anti-CdI2-type tantalum hemicarbide by r2SCAN (remark: without LO-TO splitting) => highest phonon wavenumber at q = 0 (without LO–TO splitting) 654 cm-1
Ga2InPdLa (I-4m2, tetragonal), lattice fixed to that of LaPdHgGa2 by BEEF-vdW => electronic DOS in a window of about ±0.2 eV centered on the Fermi energy 0.441 states/eV per atom
In3Ni3Rh3ScY2 (Imm2, orthorhombic) by SevenNet-l3i5 (machine-learned potential) => elastic-constant Debye temperature T_D 234.7 K
Ir2TaMg (Pmmm, orthorhombic) by HSE03+SOC => calculated VBM–CBM gap 0.00 eV